Task: estimate the r2SCAN+D3(BJ) result for the neutral v_{Se} defect (next to 1 Mo and 2 Nb) in a sheet of NbMo2Se6 (27-atom cell, chemical potentials of the pure elements) (remark: doubtful: it includes the strain energy of another functional's geometry).
Answer: defect formation energy 2.96 eV

Q: What does HSE12s give for a thin film exposing the (100) face of Fe2CoPdNi2 (thickness ≈ 11 Å, indices referred to the ordered cell)?
A: The calculated band gap is 0.00 eV.

Q: What does rSCAN give for the (10-10) face of caesium graphite (CsC8) in P6/mmm (8.6 Å slab) (remark: doubtful: it includes the strain energy of another functional's geometry)?
A: The surface energy is 2.63 J/m2.

Task: estimate the DFT-HSE06 result for Sr2In4O7N in P1 (pair in the close arrangement).
Answer: calculated gap between filled and empty levels 1.611 eV, net spin moment of the cell 2 μB, largest spin moment on one atom 0.944 μB and interaction energy of the pair (negative for attraction) -0.040 eV

Q: What does DFT-r2SCAN give for In4GaP4As(100) in I-4m2 (8.2 Å slab)?
A: The ionization energy is 5.30 eV.

Task: estimate the DFT-PBEsol result for Hf4RuZn3(110) in P4/mmm (4.6 Å slab).
Answer: work function 4.26 eV

Task: estimate the DFT-HSE06 result for Y2Pt(001) in Pnma (17.4 Å slab).
Answer: density of states within about 0.4 eV of the Fermi level 0.766 states/eV per atom

Q: What does DFT-HSE06 give for Se substituting for S (next to 5 Pb and 1 Sn) in Pb3Sn2S3Te2 in Cm (1 in 9)?
A: The calculated widest gap near the Fermi level is 0.977 eV and the calculated gap between filled and empty levels is 0.977 eV.